Computed values

ZrSe2 monolayer/Ga(010) interface by r2SCAN+rVV10 => unrelaxed work of adhesion 0.786 J m⁻², vertical separation d_z at the interface 2.489 Å, WF of the contact 4.778 eV, E_vac(with sheet) − E_vac(without sheet) 0.250 eV
TiN/InAlP2(001) metal-semiconductor junction by r2SCAN with HSE06 band edges (remark: this method failed a lab check: a barrier's change between two contacts on one III–V crystal; this method failed a lab check: a barrier's change between two nitrides or other such compounds on Si or Ge) => Φ_Bn 1.37 eV, Φ_Bp 0.87 eV
SiC(110) [F-43m]/Y3Al5O12(110) interface by r2SCAN+rVV10 => smallest cross-interface atomic separation 1.61 Å
NiMnSb(100)/orthorhombic perovskite BaTiO3(100) interface by r2SCAN+rVV10 (remark: this method failed a lab check: work of separation) => ideal work of separation (W_sep) 2.28 J m⁻²
RhTe(10-10)/Ti5Al2C3(0001) interface by r2SCAN+rVV10 => ideal work of separation (W_sep) 3.38 J m⁻², smallest cross-interface atomic separation 2.42 Å, V_CPD -0.03 eV
Fm-3m CoSi2(111) on P-43m Cu3NbSe4(110) by r2SCAN+rVV10 => smallest cross-interface atomic separation 2.30 Å, dipole-induced potential shift at the interface 1.18 eV
NbCr2/c-BN(110) metal-semiconductor junction by r²SCAN => interface energy 3.56 J m⁻²
Mo0.75W0.25S2 on WSe2 by r2SCAN+rVV10 with HSE06 band edges (remark: this method failed a lab check: barrier for holes) => valence band offset (WSe2 relative to Mo0.75W0.25S2) 0.901 eV